Simulation summary

CoCrVO5 [C2/c] by PBE+U → lead of the best altermagnetic order over the best other 1.5 meV per magnetic atom, mean altermagnetic splitting 0.071 eV, largest altermagnetic splitting 0.44 eV
CaCoO3 [P21/c] by r2SCAN+U → volume 11 Å³ per atom
CaGe2P2 [R-3m] by r2SCAN → theoretical band gap 0.0 eV
Sr(N3)2 [Fd-3m] by r2SCAN → net moment 0.0 μB per atom
SrPbLuTaO6 [R3] by r2SCAN → density 8.87 g/cm³, energy above competing phases 18 meV/atom, cohesive energy 6.42 eV/atom
Ca2CuO2Br2 [I4/mmm] by r2SCAN+rVV10 → energy of formation -2.2 eV per atom
YIrPtSi [Cmcm] by r2SCAN → theoretical band gap 0.0 eV
Zr2NbC [P6_3/mmc] by r2SCAN → volume 17 Å³ per atom
KAuS2 [P4/mbm], element: K by PBEsol, harmonic → root-mean-square displacement of K along one axis at 298 K by PBEsol 0.159 Å
Nd3Au3Bi4 [I-43d] by PBE → volume 28 Å³ per atom
KAgS [I4/mmm] by PBE → net moment 0.0 μB per atom
NaGdCl4 [P-1] by r2SCAN → volume 26 Å³ per atom
La2NCl3 [Ibam] by r2SCAN+rVV10 → density 4.56 g/cm³, cohesive energy 5.48 eV/atom
MnBr2 [P-31m] by r2SCAN+rVV10 → bipolar splitting 0.34 eV
MnHf3N3 [P4/mmm], double counting: following, kelvin: 600 by PBEsol+DMFT at 600 K, paramagnetic → paramagnet's gap by DMFT 0.0 eV, mass enhancement by DMFT 1.7, electronic heat capacity coefficient γ by DMFT, per formula unit 16.8 mJ/(mol K²), lasting local moment by DMFT 0.7 μB, instantaneous local moment by DMFT 1.91 μB
TlBSe3 [Cc] by HSE06, on r2SCAN's cells → HSE06 gap's slope with pressure -100.2 meV per GPa